Simulation summary

formula	symmetry	system	method	remark	result
ordered In₀.₅Al₀.₅Sb	P4̄m2	(001) biaxial strain, ε = -0.8%	MS0	-	energy relative to the unstrained cell 0.907 meV/atom; mean in-plane stress, positive in tension -0.590 GPa
LaCo₂Sn₂B	P4/mmm	-	OFR2	-	calculated band gap 0.00 eV
BiInSb2S6	Cm	at 8 GPa	RS-DDH+SOC	-	calculated smallest direct gap 0.651 eV
Ti3TaCN3	P4/mmm	-	r²SCAN+SOC	-	density of states within about 0.2 eV of the Fermi level 0.380 states/eV per atom
Fr₂KSbH₂F₄	I4/mmm	-	PET-MAD-S 1.6 (machine-learned potential)	-	lowest optical phonon at the zone centre (negative if imaginary) -94.73 cm⁻¹
YNiCdSi₂	I4̄m2	-	DFT-r2SCAN	without LO-TO splitting	top optical phonon 470 cm⁻¹
Y₃ScO₆	R3̄	-2% strain applied along the [112̄0] axis	DFT-r2SCAN	without LO-TO splitting	top optical phonon 647 cm⁻¹
PbSnSSe	R3m	P = 1.5 GPa	SevenNet-0 (machine-learned potential)	-	volume 26.7 Å³ per atom
Hf4GaGeC2	P-6m2	-	MS0	doubtful: it includes the strain energy of another functional's geometry	energy of formation -0.81 eV per atom
Au₂CuAgIn₈	I4/mmm	-	DFT-PBEsol	-	volume 22.6 Å³ per atom
RbCu₃SSe	P3m1	-	r²SCAN+SOC	-	hole mass (harmonic mean over directions) 0.626 m_e
W2CSi	Pmm2	-	rMS-RPBEl	-	energy of formation 0.17 eV per atom
Cs₆Te₂SeS	P3	lattice fixed to that of Fr₆Te₂SeS	DFT-HSE06	-	calculated smallest direct gap 2.767 eV
Ga₅AlP₆	P3m1	-	r²SCAN+D4	-	volume 20.1 Å³ per atom
La2C2N4IBr	Pm	-	DFT-r2SCAN	doubtful	hole mass (harmonic mean over directions) 0.801 m_e
MgCd₂HgSe₄	Amm2	-	DFT (LDA)	-	energy of formation -0.60 eV per atom
HfSn₂GeO₈	C2/m	-	OFR2	-	mean electron mass 0.28 electron masses
RbPbTlBr₆	P312	(112̄0) biaxial strain, ε = +0.75%	PBEsol+D3	doubtful: it relaxed to a cell whose proportions differ from the given one's by over 8%	calculated smallest direct gap 1.357 eV
CrMn₂Pd	Fm3̄m	-	OFR2	doubtful	volume 13.8 Å³ per atom
Sr2YScAg4Zn2	C222	-	DFT-HSE06	-	energy of formation -0.17 eV per atom
nickel diarsenide	C2/c	-	DFT-PBEsol	-	energy of formation -0.16 eV per atom
Pb2SO	Pmc21	-	r²SCAN+rVV10	-	calculated band gap 1.23 eV
lead(IV) sulfide	Pnnm	-	PET-MAD-S 1.6 (machine-learned potential)	-	lowest optical phonon at the zone centre (negative if imaginary) -41.67 cm⁻¹
MnGaSi	I4/mmm	-	DFT-r2SCAN	-	density of states within about 0.2 eV of the Fermi level 0.458 states/eV per atom